DFT results

crystal, space group, system, theory, remark, result, measured
YScIn2N4, P4mm, -, mBJ, -, hole mass (harmonic mean over directions) 0.807 m_e, -
trimagnesium diphosphide (Mg3P2), P-3m1, -, SCAN, -, hole mass (harmonic mean over directions) 0.341 m_e, -
B2NP, I-42d, +1% biaxial strain in the (110) plane, vdW-DF-C09, -, hole mass (harmonic mean over directions) 0.638 m_e, -
B1 barium monosulfide, -, -1.5% biaxial strain in the (111) plane, PBEsol, -, "hole mass (harmonic mean over directions) 0.550 m_e; shear modulus (Hill average) 26.63 GPa; Young's modulus (Hill average) 67.82 GPa; energy relative to the unstrained cell 3.458 meV/atom; mean in-plane stress, positive in tension -1.116 GPa", -
zinc-blende CdTe, F-43m, -, PBE, -, hole mass (harmonic mean over directions) 0.154 m_e, hole mass = 0.66 m_e (zincblende)
rhombohedral germanium(II) telluride, -, "+1.6% biaxial strain in the (0001) plane, other dimensions held", PBEsol, doubtful, hole mass (harmonic mean over directions) 0.161 m_e, "GeTe (R3m): hole mass = 0.3 m_e (2e+20 carriers per cm³, density-of-states)"
caesium auride (CsAu), Pm-3m, -, PBEsol, -, hole mass (harmonic mean over directions) 0.137 m_e; shear modulus (Hill average) 8.23 GPa; Young's modulus (Hill average) 20.93 GPa; elastic constant C11 22.36 GPa; elastic constant C12 11.67 GPa, -
3C-carborundum, F-43m, at 5 GPa, PBEsol, -, hole mass (harmonic mean over directions) 0.497 m_e; shear modulus (Hill average) 191.9 GPa; Young's modulus (Hill average) 454.7 GPa; elastic constant C11 409.1 GPa; elastic constant C12 155.6 GPa, "SiC (3C, F-43m) at ambient pressure: hole mass = 0.45 m_e, C12 = 136 GPa; SiC (cubic, F-43m) at ambient pressure: C11 = 390 GPa; SiC (β, F-43m) at ambient pressure: shear modulus = 186 GPa, Young's modulus = 420 GPa"
Ba2BeN2, I4/mmm, -, TPSS, doubtful, hole mass (harmonic mean over directions) 0.892 m_e, -
3R-AgRhO2, -, -, rSCAN, doubtful, hole mass (harmonic mean over directions) 2.231 m_e, -
CuAu-ordered GaAlAs2, P-4m2, "+1.6% uniaxial strain along [001], other dimensions held", PBEsol, -, "hole mass (harmonic mean over directions) 0.138 m_e; energy relative to the unstrained cell 1.924 meV/atom; uniaxial stress, positive in tension 1.703 GPa", -
sphalerite-type cadmium(II) selenide, -, -1.6% uniaxial strain along [001], LDA, -, "hole mass (harmonic mean over directions) 0.130 m_e; energy relative to the unstrained cell 0.560 meV/atom; uniaxial stress, positive in tension -0.389 GPa", unstrained CdSe (P63mc): hole mass = 0.6 m_e (density-of-states)
InGaBN3, Imm2, -, PBEsol, -, hole mass (harmonic mean over directions) 0.352 m_e; shear modulus (Hill average) 101.1 GPa; Young's modulus (Hill average) 260.6 GPa; Poisson's ratio (Hill average) 0.289; Vickers hardness (empirical estimate) 15.26 GPa, -
ScGaN2, R-3m, at 8 GPa, PBEsol, -, hole mass (harmonic mean over directions) 0.649 m_e, -
Cd3MgS4, P-4m2, -, r2SCAN+D3(BJ), -, hole mass (harmonic mean over directions) 0.459 m_e, -
rock-salt SrTe, Fm-3m, at 1 GPa, PBE, -, hole mass (harmonic mean over directions) 0.352 m_e, -